Simulation summary

With HISS, we obtain for Zr-site In in monoclinic ZrO2 (#14) (spin-polarized, total moment 2 μB at charge state +1 and 1 μB at charge state 0) (remark: the same atoms are lower as another defect; the carrier changes its orbital on the way; the host also self-traps holes; such barriers missed their lab check, and real ones can be far lower) a Marcus barrier for hole capture in charge state 0 of 0.02 eV.
With HISS, we obtain for a Si self-interstitial in α-quartz SiO2 (total magnetic moment 0 μB for q = +4 and 1 μB for q = +3, metastable configuration at q = +4) (remark: one charge is never the lowest (negative U); an unsure charge correction; other motions may carry the capture; the carrier moves to other atoms on the way, and a lower barrier may exist; one vibration describes it poorly; such barriers missed their lab check, and real ones can be far lower) a Marcus barrier height for electron trapping at the defect with charge +4 of 1.01 eV.
With DD-r²SCAN, we obtain for Ga-site Rh in hexagonal GaN (spin-polarized, total moment 0 μB at charge state +2 and 1 μB at charge state +1) (remark: such barriers missed their lab check, and real ones can be far lower) a Marcus barrier height for electron trapping at the defect with charge +2 of 1.66 eV, a classical hole capture barrier at charge +1 from the configuration coordinate diagram of 0.09 eV and a Marcus barrier for hole capture in charge state +1 of 0.07 eV.
With HSE06, we obtain for a substitutional Se impurity neighboring a substitutional Se impurity in diamond cubic Si (spin-polarized, total moment 0 μB at charge state +2 and 1 μB at charge state +1) (remark: such barriers missed their lab check, and real ones can be far lower) a Marcus barrier height for electron trapping at the defect with charge +2 of 1.39 eV.
Calculations on interstitial H next to interstitial N in 4H-SiC (P63mc) (net spin 1 μB at charge +1 and 0 μB at charge 0) with HISS (remark: such barriers missed their lab check, and real ones can be far lower) yield a Marcus barrier height for electron trapping at the defect with charge +1 of 2.38 eV, a classical hole capture barrier at charge 0 from the configuration coordinate diagram of 0.03 eV and a Marcus barrier for hole capture in charge state 0 of 0.03 eV.
With r2SCAN, we obtain for antisite N on the Si sublattice in beta-Si3N4 (total magnetic moment 1 μB for q = 0 and 0 μB for q = -1, metastable configuration at q = -1) (remark: such barriers missed their lab check, and real ones can be far lower) a Marcus barrier height for electron trapping at the defect with charge 0 of 2.17 eV and a Marcus barrier for hole capture in charge state -1 of 0.48 eV.
Calculations on interstitial F in InGaZnO4 (P2/m) (with its cations ordered, net spin 1 μB at charge 0 and 0 μB at charge -1) with HISS (remark: one vibration describes it poorly; from an extrapolated curve; such barriers missed their lab check, and real ones can be far lower) yield a Marcus barrier height for electron trapping at the defect with charge 0 of 0.09 eV, a classical hole capture barrier at charge -1 from the configuration coordinate diagram of 0.00 eV and a Marcus barrier for hole capture in charge state -1 of 0.02 eV.
Calculations on O-site N in β-Ga2O3 (4-fold Ga-coordinated O site, mean distance 2.01 Å, total magnetic moment 1 μB for q = 0 and 0 μB for q = -1, metastable configuration for q = 0) with HSE06 (remark: the host also self-traps holes; such barriers missed their lab check, and real ones can be far lower) yield a Marcus barrier for hole capture in charge state -1 of 0.02 eV.
With HSE06, we obtain for interstitial Mn in diamond-cubic Ge (#227) (spin-polarized, total moment 5 μB at charge state +2 and 4 μB at charge state +1) (remark: such barriers missed their lab check, and real ones can be far lower) a Marcus barrier height for electron trapping at the defect with charge +2 of 0.20 eV, a classical hole capture barrier at charge +1 from the configuration coordinate diagram of 0.43 eV and a Marcus barrier for hole capture in charge state +1 of 0.50 eV.
Calculations on O-site S in monoclinic HfO2 (O site, CN = 3 (Hf), d_avg = 2.08 Å, M = 0 μB (q = +8), 1 μB (q = +7)) with HSE06 (remark: it has rearranged away from the named sites; the same atoms are lower as another defect; one charge is never the lowest (negative U); an unsure charge correction; the carrier changes its orbital on the way; one vibration describes it poorly; such barriers missed their lab check, and real ones can be far lower) yield a Marcus barrier height for electron trapping at the defect with charge +8 of 0.21 eV.
Calculations on interstitial F neighboring the Si vacancy in zinc-blende Si0.5Ge0.5 (#216) (alloy with ordered site occupancy, spin-only moment 1 μ_B at charge state 0, 2 μ_B at charge state -1) with HSE06 (remark: the same atoms are lower as another defect; the spin is unsure; such barriers missed their lab check, and real ones can be far lower) yield a Marcus barrier height for electron trapping at the defect with charge 0 of 0.19 eV and a Marcus barrier for hole capture in charge state -1 of 0.40 eV.
With r2SCAN, we obtain for a substitutional Ga impurity in diamond (C) (spin-polarized, total moment 2 μB at charge state +1 and 1 μB at charge state 0) (remark: the carrier changes its orbital on the way; one charge would lose its carrier to a band; such barriers missed their lab check, and real ones can be far lower) a Marcus barrier for hole capture in charge state 0 of 0.08 eV.